Computed values

Formula	System	Method	Remark	Mean length of the stretching bonds [Å]	Cartesian force constant between the bond's two atoms (along the bond) [eV/Å²]	Share of the named motion in the band [%]
(101)-oriented alpha-cristobalite SiO₂ with 4.9 Q3 Si-OH surface sites per nm²	band of the Si-O stretch of O bonded to Hf and Si (mixed with the Hf-O stretch of O bonded to Hf and Si; one mode per cell) at the reacting site after the step O-HfI3* + H → O-HfI2* + HI (earlier: HfI4 binds at O-H and loses I as HI), A_cell = 1.6 nm²	r²SCAN+rVV10	the product may have lower forms	1.611	25.0	58